{"formula": "Y₃Mg₂Pd₃", "sg": "Cmcm, #63", "case": "(023) face", "xc": "the study of adsorption in HSE06 (starting from r2SCAN's structures)", "adsorption energy of CH3 by HSE06 [eV]": 0.18}